r2SCAN+rVV10 gives Lu2Ti2O7(100) (Fd-3m) deposited on HfO2(001) (P4_2/nmc) a work of separation of 2.16 J/m², a shortest distance across of 2.00 Å and an interface dipole of -0.52 eV.

r2SCAN+rVV10 gives Co2MnSi(211) (Fm-3m) deposited on CdAs2(100) (I4_122) (remark: this method failed a lab check: work of separation) a work of separation of 2.32 J/m².

r2SCAN+rVV10 predicts that I-42d CuInS2(110) on Fd-3m Ge(110) has a work of separation of 1.65 J/m², a shortest distance across of 2.35 Å and an interface dipole of 0.05 eV.

r2SCAN+rVV10 predicts that TaAs2(20-1) (C2/m) deposited on Ga2AsP(100) (P-4m2) [zincblende (110)] (remark: this method failed a lab check: work of separation) has a work of separation of 0.93 J/m².